Simulation summary

Formula, Space group, Theory, Result, measured
gamma-MnO(OH), P2_1/c, r²SCAN+U shifted to the HSE06 gap, n_b(589 nm) 2.03; refractive index at 589 nm in a direction 26° from the a axis 2.18; 589 nm refractive index for polarization 50° off the c-axis 2.31, "refractive index = 2.25 (manganite, at 589 nm)"
triclinic CsPBr3, P-1, HSE06, calculated smallest direct gap 2.61 eV; calculated band gap with SOC 2.58 eV, -
trigonal YCrWO6, P-31c, r²SCAN+U, DOS effective mass m_d* of the conduction band 2.8 m0; N_C (300 K) 1.2e+20 per cm³; splitting between the lowest CB and the next like-spin CB 0.12 eV; energy of the opposite-spin conduction band minimum above the CBM 0.08 eV; effective mass of holes 6.2 m0; m_dh* 10 m0, -
tetragonal ordered SrMg2Ge1.5Si0.5, P-4m2, r2SCAN, volume-normalized absorption cross section of a small nanosphere in water (400–700 nm) 9.5 μm²/μm³; volume-normalized absorption cross section of a small nanosphere in water (700–1350 nm) 11 μm²/μm³, -
orthorhombic MnHfSb2O8, Cmmm, r²SCAN+U, maximum spin moment within an atomic sphere 4.22 Bohr magnetons, -
Fe6GaAl, Cmmm, r2SCAN, E_form -0.15 eV/atom, -
tetragonal Zr2FeIr2CuAl2, P-4m2, r2SCAN, cell volume per atom 15.4 A^3/atom, -
tetragonal ScMg2SnC, P4/mmm, r2SCAN, density of states at the Fermi level 0.46 per eV per atom, -